HISS gives rhombohedral Pt$_{3}$Mo (space group R$\bar{3}$m, rhombohedral) an electronic density of states near the Fermi level (within about 0.2 eV) of 0.542 states/eV per atom, a mean Fermi speed of 7.620 10⁵ m/s, a modulus of rigidity (Hill average) of 73.51 GPa, a Hill Young's modulus E$_{H}$ of 203.4 GPa, an elastic stiffness coefficient c$_{11}$ of 423.8 GPa and an elastic stiffness coefficient c$_{12}$ of 313.9 GPa. MS1 predicts that cubic Hf$_{4}$BP$_{3}$ (space group Pm$\bar{3}$m, cubic) (at 1.5 GPa) has an electronic density of states near the Fermi level (within about 0.2 eV) of 0.337 states/eV per atom. DFT (PBEsol) gives GaMnIr2 (space group P4/mmm) an electronic density of states near the Fermi level (within about 0.2 eV) of 0.443 states/eV per atom, a mean Fermi speed of 3.039 10⁵ m/s, a spin polarization near E$_{F}$ of 93.40 %, a modulus of rigidity (Hill average) of 87.69 GPa, a Hill Young's modulus E$_{H}$ of 236.2 GPa and an elastic stiffness coefficient c$_{11}$ of 409.8 GPa. PBEsol+SOC predicts that tetragonal Al$_{5}$AgCo$_{4}$ (space group P4/mmm, tetragonal) has an electronic density of states near the Fermi level (within about 0.2 eV) of 0.515 states/eV per atom and a maximum site-projected spin moment of 0.015 μB.